{"compound": "KMgSbCl₆", "space_group": "No. 149", "system": "(11-20) facet, 13.4-Å-thick slab", "method": "SCAN+rVV10", "electron affinity χ [eV]": 3.4}
{"compound": "Lu₂O₂Se", "space_group": "No. 164", "system": "(11-20) facet, 7.4-Å-thick slab", "method": "DFT (PBEsol)", "electron affinity χ [eV]": 2.6}
{"compound": "InGaSSe", "space_group": "Pmn21", "system": "(100) surface, 5.8 Å film", "method": "HSE06+D3(BJ)", "electron affinity χ [eV]": 4.6}
{"compound": "Ti₂N₂S", "space_group": "No. 36", "system": "(010) facet, 8.9-Å-thick slab", "method": "optB88-vdW", "electron affinity χ [eV]": 4.4}
{"compound": "K₃H₂F", "space_group": "No. 71", "system": "(100) facet, 5.8-Å-thick slab", "method": "DFT (PBEsol)", "electron affinity χ [eV]": 0.8}
{"compound": "ordered Sn₀.₈Ge₀.₂S₀.₈Se₁.₂", "space_group": "No. 8", "system": "free-standing 2D crystal, 1-layer", "method": "HSE06+D3(BJ)", "electron affinity χ [eV]": 5.2}
{"compound": "SrAsH", "space_group": "P21/m", "system": "(110) surface, 6.3 Å film", "method": "HISS", "electron affinity χ [eV]": 2.1}
{"compound": "Cs2MoOF5", "space_group": "I4mm", "system": "(100) surface, 6.4 Å film", "method": "DFT (PBEsol)", "electron affinity χ [eV]": 3.1}
{"compound": "CsKNa2Te2", "space_group": "P-3m1", "system": "(10-10) surface, 9.3 Å film", "method": "r2SCAN meta-GGA", "electron affinity χ [eV]": 2.4}
{"compound": "MgZn₅Se₄Te₂", "space_group": "No. 157", "system": "(10-10) facet, 6.2-Å-thick slab", "method": "DFT (PBEsol)", "electron affinity χ [eV]": 3.5}
{"compound": "LiTlSe₂", "space_group": "No. 122", "system": "(110) facet, 6.3-Å-thick slab", "method": "DFT (PBEsol)", "electron affinity χ [eV]": 4.5}
{"compound": "SrNiF4", "system": "(010) film, about 7 Å thick (on the ordered crystal's own axes), with H for the outermost F", "method": "HSE06 hybrid DFT", "electron affinity χ [eV]": 2.6}